Simulation summary

DFT-LDA gives chalcopyrite BeSiN₂ (remark: doubtful: it includes the strain energy of another functional's geometry) an E_f of -1.58 eV/atom.

DFT (PBEsol) gives Cu2 Mn1 Pt1 (space group P4/mmm) a Poisson's ratio (Hill) of 0.319, a longitudinal sound velocity v_l (polycrystalline) of 4.802 km s⁻¹, a transverse acoustic velocity v_T in polycrystalline form of 2.474 km s⁻¹ and an elastic-constant Debye temperature T_D of 351.4 K.

rev-vdW-DF2 predicts that Ba3 Ge2 O6 Sr1 (space group P3̄m1) (ε_biax = +2% in the (101̄0) plane) has a hole conductivity effective mass (directional harmonic mean) of 0.922 m₀.

r2SCAN meta-GGA gives Cs1 Na2 Sb1 Se4 (space group I4̄2m) (+1.6% [100] uniaxial strain, lateral dimensions fixed) a CBM effective mass of 0.83 m₀.

HSE06+D3 gives O3 Se1 (space group Ama2) a calculated E_g of 4.05 eV.

DFT (PBEsol) gives SrZrSO6 (space group P312) a volume per atom of 13.0 Å^3/atom.

DFT (PBEsol) predicts that SrGeBr6 (space group Fm-3m) has a volume per atom of 40.9 Å^3/atom.

PET-OMat-S (machine-learned potential) predicts that AgCoNi2 (space group Imm2) has an E_f of 0.29 eV/atom.